DFT results

We ran LDA on r2SCAN+rVV10 geometries on a shorted capacitor of polar (Pca21) Hf0.5Zr0.5O2 (001) between N-ended TiN(111) electrodes (8 cation planes thick, ordered alloy, rock-salt TiN strained to fit the film, abrupt single-domain model, polarization counted from cubic fluorite, with 1/2 H added for each outermost cation at its top interface, polarized away from the top interface) (remark: the same calculation in HSE06 missed its lab check; an electrode reconstructed) and found that its Φ$_{n}$ (P pointing away from the interface) is 1.73 eV, its n-type SBH (polarization into the interface) is 3.89 eV, its Schottky barrier for holes Φ$_{Bp}$ (P away from the contact) is 2.32 eV and its Schottky barrier for holes Φ$_{Bp}$ (P toward the contact) is 0.16 eV.
When a shorted capacitor of polar (Pca21) ZrO2 (001) between Mo(110) electrodes (8 cation planes thick, bcc Mo strained to fit the film, abrupt single-domain model, polarization counted from cubic fluorite, with 1/2 F added for each outermost cation at its top interface, polarized toward the top interface) is calculated with HSE06 band edges on the r2SCAN+rVV10 line-up (remark: this method missed its lab check), the Φ$_{n}$ (P pointing away from the interface) is 1.82 eV, the n-type SBH (polarization into the interface) is 1.95 eV, the Schottky barrier for holes Φ$_{Bp}$ (P away from the contact) is 3.71 eV and the Schottky barrier for holes Φ$_{Bp}$ (P toward the contact) is 3.59 eV.